Calculated properties

crystal	case	method	remark	result
Cl adatom on Mo(110) precovered with 23.2 B atoms per nm²	1.12 nm² cell	r2SCAN+rVV10//rev-vdW-DF2	the same calculation in rev-vdW-DF2 missed its lab check on clean surfaces	ΔE$_{ads}$ (negative for stable adsorption) -3.32 eV; E$_{ads}$ − E$_{ads}$(clean surface), positive if weaker 1.25 eV
V_O+NH near the interface of amorphous HfO$_{2}$ on amorphous In$_{2}$O$_{3}$	1.0 Å into the amorphous HfO2 from interface 1	DFT-HSE06	one site in one model; the passivant doesn't stay bonded at the defect	integrated spin density in charge state +1 1 μ_B; Hirshfeld spin on the main spin-bearing atom, N, q = +1 0.71 μ_B
CH$_{3}$CH$_{2}$CH$_{2}$CH$_{2}$(ads) → CH$_{3}$CH$_{2}$CH$_{2}$CH(ads) + H(ads) on hexagonal MoSi$_{2}$(10$\bar{1}$1) (Si termination)	-	harmonic transition-state theory on rev-vdW-DF2	this method missed its lab check on barriers	log10 k$_{fwd}$ (s⁻¹) at 200 °C 5.7; log10 k$_{fwd}$ (s⁻¹) at 300 °C 6.9; log10 k$_{fwd}$ (s⁻¹) at 400 °C 7.8; log10(k$_{rev}$/s⁻¹) at 300 °C, per site at unit coverages 5.7
RuCp2 adsorbed on fluorinated α-Al2O3(0001), with 15.3 bridging F per nm²	coverage 0.73 per nm², intact	RPBE-D3//r2SCAN+rVV10	not checked against measurements	binding energy to the surface (negative if bound) -0.44 eV